Compound  Case  Method  Remark  Result
NH2/H-terminated Si(100)-(2×1) (one of each per dimer, all NH2 on the same side of the dimer row)  reaction N-H* + MgCp2 → N-Mg(C5H5)* + CpH (first ligand exchange), periodic cell with a 1.18 nm² cross section  r²SCAN+rVV10  -  change in outward dipole moment per cell from the initial surface to the transition state -0.33 e Å; net charge on the reacting N atom from Hirshfeld population analysis of the transition state -0.34 e; net charge on the reacting H atom from Hirshfeld population analysis of the transition state 0.05 e; net charge on the reacting Mg atom from Hirshfeld population analysis of the transition state 0.44 e; net change over the step in the simulation cell's out-of-plane dipole (positive outwards, initial surface to final surface, any gas-phase product removed) -0.21 e Å
amorphous SiO2 terminated with free OH groups at 1.4 per nm²  etch step (*O)3SiF + HCl(g) → (*O)2SiClF + *OH (HCl breaking the Si-O back bond), at the silicon atom that originally has one 1.58 Å Si-F bond and 1.62, 1.64 and 1.66 Å Si-O bonds, losing the 1.66 Å bond, 1.45 nm² per cell  r²SCAN+rVV10  one patch of a glass that a learned potential made; one site of one small amorphous model; the surface is metastable, as it has a lower form  change in the slab's outward dipole per simulation cell from the unreacted surface to the products before desorption 0.04 e Å